r²SCAN + SOC predicts that electrons in Li3AsO4 [Pmn21] has a Seebeck coefficient (1e+18 cm⁻³ doping, 900 K) of -570 μV K⁻¹, a Seebeck coefficient (1e+19 cm⁻³ doping, 900 K) of -373 μV K⁻¹ and a Seebeck coefficient (1e+20 cm⁻³ doping, 900 K) of -186 μV K⁻¹.